Calculated properties

r²SCAN gives Co$_{10}$SiGe (Imm2, #44) a cell volume per atom of 11 Å³ per atom. HISS predicts that MoWAu$_{10}$ (C2/m, #12) has a cell volume per atom of 18 Å³ per atom. PBEsol gives In2Al2AsSb3 (R3m) a shear modulus (VRH average) of 25.36 GPa, an E$_{Hill}$ of 65.21 GPa, an elastic constant C$_{11}$ of 89.01 GPa, an elastic constant C$_{12}$ of 34.27 GPa, an elastic constant C$_{13}$ of 28.48 GPa and an elastic constant C$_{33}$ of 96.05 GPa. r²SCAN-L gives YPtGe$_{3}$ (I4mm, #107) an electronic density of states near the Fermi level (within about 0.2 eV) of 0.282 states/eV per atom.